Calculated properties

Ti on the Ni site at the coincidence interface between NiAl(110) and Si-terminated 3C-SiC(111), solute replacing the most compressed Ni atom, one per 1.16 nm², 10:14 surface-cell coincidence, 10.9° rotation, strain on SiC 1.4% and -0.6%; DFT (r2SCAN) (remark: not checked against measurements; an idealized interface, with no sites tried inside the SiC); segregation energy from a substitutional site in bulk NiAl (negative if bound) 0.01 eV
cubic diamond (carbon), defect pair of substitutional Mg and substitutional Al, lowest-energy configuration for each charge state; hybrid DFT (HSE06); change in formation energy at a hydrostatic volume change of -1.5% (charge 0) 721 meV; change in formation energy at a hydrostatic volume change of +1.5% (charge 0) -709 meV; change in formation energy at -2% biaxial strain in the (001) plane in the most favourable orientation (charge 0) 1585 meV; change in formation energy at +2% biaxial strain in the (001) plane in the most favourable orientation (charge 0) -1742 meV; change in formation energy at -1% strain under uniaxial stress along [110] in the most favourable orientation (charge 0) 262 meV; change in formation energy at +1% strain under uniaxial stress along [110] in the most favourable orientation (charge 0) -602 meV
HZO (Pc, No. 7), defect pair of Hf-site Si and O-site F, polar orthorhombic phase, Hf and Zr in alternate (001) planes, charge 0, spin 1/2, on the O site with 2 Hf and 1 Zr at a mean 2.11 Å, about C1 symmetry, nucleus: Si with 3 O at 1.68 to 1.72 Å, part of the defect and with the most spin; hybrid DFT (HSE06) (remark: this charge is never the stable one; the isotropic part lacks core polarization); isotropic ²⁹Si hyperfine coupling a -1647 MHz; axial ²⁹Si hyperfine coupling b (A∥ = a + 2b) -58.1 MHz
niobium phosphide (I4₁md, No. 109), suspended (100)-oriented film, 0.67 nm in thickness,, thickness: 4 atomic layers, top-side adsorbate: ordered Cl at 2.6 atoms/nm², temperature: 300 K, transport direction: [010]; PBEsol on rescaled r2SCAN geometries (remark: not checked against measurements); ballistic conductance per width 3.50 G₀/nm; ballistic conductance per cross-sectional area 0.408 ×10¹⁵ S/m²; ratio to the bulk's ballistic conductance per area 6.33; ratio to the bulk's conductivity (at the same constant relaxation time) 3.25; ratio to the clean film's ballistic conductance (along the same crystal direction) 0.840
Ti₂AlN (P6₃/mmc, No. 194), Mn interstitial migration; optB86b-vdW on r2SCAN geometries (remark: not checked against measurements); migration barrier (within the (001) plane) 0.24 eV; solution energy at the highest saddle (against bulk Mn) 2.64 eV
the product complex of the gas-phase ligand exchange Rh(C2H4)2(acac) + Si2H6 → RhH(C2H4)2 + CH3C(O)CHC(CH3)OSiH2SiH3, singlet; acac: acetylacetonate; ωB97X-D3(BJ); entropy at 298 K and 1 bar relative to the separated reactants -175.0 J/(mol K); Rh-Si distance (shorter additional bond between the two reactants) 2.19 Å; Rh-Si Mayer bond order (shorter additional bond between the two reactants) 0.89; Rh-Si distance (longer additional bond between the two reactants) 2.41 Å; Rh-Si Mayer bond order (longer additional bond between the two reactants) 0.77; Rh-H distance (additional bond between the two reactants) 1.64 Å
Hf₀.₅Zr₀.₅O₂ (polar orthorhombic Pca2₁) doped with Al on 12.5% of the cation sublattice and charge-balanced by vacancies on 3.12% of O sites, ε_xx = ε_yy = 0% referred to the polar phase's (001) plane, this phase's own lowest-energy orientation, one SQS realization, Hf₁₄Zr₁₄Al₄O₆₂; HSE06 on r2SCAN+rVV10 geometries (remark: not checked against measurements; a more distorted form of the stress-free polar phase is lower; the best-oriented polar phase is strongly distorted); highest filled level relative to the polar Pca21 film's (aligned at the anions) 0.00 eV; lowest empty level relative to the polar Pca21 film's (aligned at the anions) 0.00 eV
hexagonal wurtzite CdSe (P6₃mc) containing 2.4×10²⁰ I per cm³ on Se sites, 1.39% of them, periodically repeated neutral impurity, at the pure host's r2SCAN+rVV10 lattice constants, SOC not included; LAK on r2SCAN geometries (remark: not checked against measurements); dopant scattering potential for electrons (rms matrix element times cell volume, between states 0.30 Å⁻¹ apart and 0.56 eV from the band edge) 100 eV Å³
(Be, Si) co-doped layered hexagonal GaN with 25% Be and 25% Si on the cation sites, layers held flat, cell and ions relaxed to zero stress, single Ga₂₄Be₁₂Si₁₂N₄₈ SQS cell; DFT (LDA) (remark: not checked against measurements); lattice constant a 3.101 Å; lattice constant c 4.633 Å
isolated neutral Mn–Tc diatomic system, head-on impact, CM-frame energies, lowest electronic state obtained; scalar-relativistic CCSD(T) (remark: not checked against measurements); distance of closest approach (at 100 eV) 0.997 Å; distance of closest approach (at 300 eV) 0.796 Å; distance of closest approach (at 1000 eV) 0.596 Å; distance of closest approach (at 3000 eV) 0.4148 Å
underdense amorphous InGaZnO₄ of density 4.75 g/cm³, O atom (bonded to 2 In and 1 Ga; 3.37 Å from the defect) at an O vacancy (charge +2; the missing O was bonded to 2 In and 1 Ga; nearest metals Ga at 2.1 Å, In at 2.3 Å, In at 3.2 Å, In at 3.2 Å and Zn at 4.0 Å); DFT (r2SCAN) (remark: such values missed their lab check; a learned potential made the glass; includes a lasting rearrangement of the glass); quadrupole coupling C_Q of ¹⁷O 4.60 MHz; field-gradient asymmetry η 0.68
interstitial S atom beneath the ZrSi₂(021) surface with Si termination, a, b, c with c < a < b, 1.6 atoms of S per nm², most favourable site in the first 2.58 Å under the surface; r2SCAN+rVV10 on rescaled rev-vdW-DF2 geometries (remark: the same calculation in rev-vdW-DF2 missed its lab check on pure metals; metastable, as a structure with a displaced host atom lies over 1 eV lower); absorption energy (S taken from gaseous H2S minus H2, negative if exothermic) 2.52 eV; energy relative to S on the surface 4.64 eV
ruthenium (Fm3̄m, No. 225), under uniaxial tension along [211], all other stress components relaxed; DFT (r2SCAN); volume change (at 1% tensile strain) 0.5 %; volume change (at 2.5% tensile strain) 1.3 %; volume change (at 5% tensile strain) 2.7 %
YAG (Y3Al5O12) (Ia-3d), Li on Al's site, on the 24d site with 4 O neighbours at a mean 1.77 Å, in the growth that favours it most, with chemical potentials relative to the elements of -2.83 eV for Li and -6.85 eV for Al; r2SCAN with HSE06 band edges + a polaron self-interaction correction (remark: not checked against measurements); formation energy with Fermi level at valence band top (charge -1) 4.85 eV
prereaction complex for the ligand exchange TiH₃Cl(g) + SiH₄(g) → TiH₄(g) + SiH₃Cl(g), total electron spin 0; ωB97X-D3(BJ); Ti-Cl distance (bond that the reaction breaks) 2.20 Å; Ti-Cl Mayer bond order (bond that the reaction breaks) 1.06; Si-H distance (bond that the reaction breaks) 1.54 Å; Si-H Mayer bond order (bond that the reaction breaks) 0.71; Ti-H distance (bond that the reaction forms) 1.99 Å; Ti-H Mayer bond order (bond that the reaction forms) 0.25
Ta substituting for Al at the Σ3 (111)[11̄0] symmetric tilt grain boundary in NiAl with the CsCl structure, Γ = 1/0.57 atoms/nm²; RPBE (remark: not checked against measurements; the fracture surfaces are metastable); Rice-Wang change in the work of separation per solute atom (negative if embrittling) (solute at its most stable site on either fracture surface) 0.06 eV
Ni(111) with an adatom, reaction Ni* + 2 CH3COOH(g) → Ni(CH3COO)2(g) + H2(g) at the added Ni atom (originally bonded to 3 Ni), 1.30 nm² cell; r2SCAN+rVV10 (remark: not checked against measurements; a structure isn't fully relaxed; another spin state is close in energy); overall reaction energy per atom removed -0.05 eV
fcc Cu Σ3(111)[11̄0] symmetric tilt GB (coherent twin) with Ni solute, replacing Cu, 6.02 solute atoms per nm²; DFT (r2SCAN) (remark: the solute's site lies off the boundary plane); shortest Ni-Cu distance 2.50 Å; Bader charge of the Ni solute -0.08 e; expansion normal to the boundary, relative to the clean one -0.02 Å
amorphous In-Ga-Zn oxide (In:Ga:Zn = 1:3:2), Zn atom (bonded to 4 O; 3.73 Å from the defect) at an O vacancy with one H 3.9 Å away (charge -1; as H on metal; the missing O was bonded to 2 Ga and 1 Zn; the metals nearest to the vacant site are Zn at 1.2 Å, Ga at 1.8 Å, Ga at 2.2 Å, Zn at 3.1 Å and Zn at 3.6 Å); DFT (r2SCAN) (remark: such values missed their lab check; a learned potential made the glass; metals trap two of the electrons, and in HSE06 such forms are almost never as stable as charge +1; includes a lasting rearrangement of the glass; the sign means little, as η is near 1); quadrupole coupling C_Q of ⁶⁷Zn -22.5 MHz; field-gradient asymmetry η 0.98
SiHCl₃* → SiHCl₂* + Cl* on tetragonal MoSi₂(112), Si-terminated, 4.0 N(CH₃)₂ nm⁻² precoverage, A = 1.24 nm²; harmonic transition-state theory on rev-vdW-DF2 (remark: this method missed its lab check on clean surfaces' barriers; the barrier may be too low, as DFT didn't follow the whole path); log10 of the forward rate constant in s⁻¹ (200 °C) 2.3; log10 of the forward rate constant in s⁻¹ (300 °C) 4.3; log10 of the forward rate constant in s⁻¹ (400 °C) 5.6; log10 of the backward rate constant in s⁻¹ (300 °C, per site at unit coverages) 1.8; log10 of the reaction probability per collision from the gas (300 °C, if the layer doesn't block it) -9.4
gas-phase ligand-exchange reaction Co(CH₂CHCH₂)(CO)₃ + TiCl₄ → CoCl(CO)₃ + Ti(CH₂CHCH₂)Cl₃; ωB97M-V//ωB97X-D3(BJ); Eckart tunneling factor at the highest transition state (100 °C, triplet path) 1; Eckart tunneling factor at the highest transition state (200 °C, triplet path) 1; Eckart tunneling factor at the highest transition state (300 °C, triplet path) 1; Eckart tunneling factor at the highest transition state (400 °C, triplet path) 1
the aqueous cleavage of the Hf-O bond of Hf(OH)3-OHf(OH)3 (a cluster model of HfO2) by acid hydrolysis with H3O⁺, 4 further explicit waters, etchant at 1 mol/L, hydrolysis; PBE0-D3(BJ)/SMD//B3LYP-D4 (remark: this method missed its lab check; includes the metal's uptake of water; the metal may hold too few waters; forms with a further bridge, which can be much lower, were left out); Gibbs energy of the reactant complex relative to the separated reactants (25 °C) -121.1 kJ/mol; Gibbs energy of the transition state relative to the separated reactants (Hf-O breaks, 25 °C) -68.4 kJ/mol; Gibbs energy of the product complex relative to the separated reactants (25 °C) -101.1 kJ/mol
Hf on Pt's site in free-standing monolayer 1T-PtSe2; r2SCAN+rVV10 (remark: not checked against measurements); formation energy when neutral (from hcp Hf and fcc Pt) -2.81 eV
non-crystalline In-Zn oxide of metal composition In:Zn = 1:3, Zn atom (bonded to 4 O; 4.00 Å from the defect) at interstitial H (charge -1; as H on metal; nearest metals Zn at 1.6 Å, Zn at 2.4 Å, Zn at 2.4 Å, Zn at 2.7 Å and Zn at 3.2 Å); DFT (r2SCAN) (remark: not checked against measurements; a learned potential made the glass; usually not the lowest form at this charge; includes a lasting rearrangement of the glass; without the cell's charged background, about 0.2 eV higher per unit of positive charge; with the core hole its sign may differ); initial-state Zn 1s binding-energy shift (relative to its element's mean in the defect-free film) -0.25 eV; initial-state Zn 1s binding-energy shift (relative to the same atom without the defect) -0.07 eV
rock-salt lead selenide (Fm3̄m, No. 225), Se-site N, growth conditions chosen to minimise the dopant's formation energy, chemical potentials of -1.03 eV (N) and -1.33 eV (Se) referenced to the elements; r2SCAN+rVV10 with HSE06 band edges (remark: not checked against measurements); formation energy with Fermi level at valence band top (charge -1) 3.50 eV; formation energy with Fermi level in mid gap 3.14 eV
diniobium nitride (P3̄1m, No. 162), Mn in an interstitial position; PBEsol on r2SCAN geometries (remark: not checked against measurements; it pushes an atom of N off its site); solution energy (against bulk Mn) 4.53 eV
reaction SiH₃N(CH₃)₂* → N(CH₃)₂* + SiH₃* on the Ru/Si termination of CsCl-type RuSi(110) precovered by Si at 14.4 per nm², A = 0.97 nm²; harmonic transition-state theory on optB88-vdW//rev-vdW-DF2 (remark: the same calculation in rev-vdW-DF2 missed its lab check on clean surfaces' barriers; the surface itself rearranges); log10 of the backward rate constant in s⁻¹ (300 °C, per site at unit coverages) 2.0
BN (F-43m), Be on B's site next to Mg on B's site, charge -1, spin 1/2, about Cs symmetry, nucleus: B with 4 N at 1.49 to 1.58 Å, 1.49 Å from the atom with the most spin, mean of 2 alike; PBEsol on HSE06 geometries; isotropic ¹¹B hyperfine coupling a -11.5 MHz; axial ¹¹B hyperfine coupling b (A∥ = a + 2b) 1.58 MHz; quadrupole coupling eQVzz/h of ¹¹B -0.50 MHz; net spin on the atom (in its Voronoi cell) 0.001 electrons
the aqueous cleavage of the Si-N bond of Si(OSiH3)(NH2)2-NHSiH3 (a cluster model of silicon oxynitride) by H2PO4⁻, 3 further explicit waters, etchant at 1 mol/L, associative path; r2SCAN-D4/SMD//B3LYP-D4 (remark: this method missed its lab check; the change with temperature is unreliable; ωB97M-V's Si-N barriers are far below those from measured etch rates); log10 of the Eyring rate per bond in s⁻¹ (80 °C, 1 mol/L of etchant) 7.6; log10 of the Eyring rate per bond in s⁻¹ (160 °C, 1 mol/L of etchant) 6.7
4H-silicon carbide (P6₃mc, No. 186), defect pair of F in an interstitial position and Si-site Ti, 4H polytype, charge +1, on the Si site with 4 C at 1.88 to 1.89 Å, atom: F with 1 C at 1.45 Å and 1 Ti at 1.86 Å, part of the defect; HSE06 ΔSCF on r2SCAN geometries (remark: such values missed their lab check, which had only other elements); core-level F 1s binding-energy shift (relative to F on C's site at charge +1) -0.21 eV
clean monoclinic ZrO₂(001), ordered monolayer of the amine C18H39N (R-NH2 → RNH2*, R = octadecyl), molecular coverage 3.73 nm⁻², 1 per periodic cell; optB88-vdW on rev-vdW-DF2 geometries (remark: this kind of calculation missed its lab check; such changes were mostly too negative; the surface may rebuild to a lower form); change in work function on coating (the step in the vacuum level, with no band bending) -2.31 eV
layered hexagonal ZnS alloyed with Mg (8.33% of the cation sublattice), flat layers imposed, cell and ions relaxed to zero stress, single Zn₄₄Mg₄S₄₈ SQS cell; r2SCAN+rVV10; mean Bader charge of Zn 1.00 e; mean Bader charge of Mg 1.69 e; mean Bader charge of S -1.06 e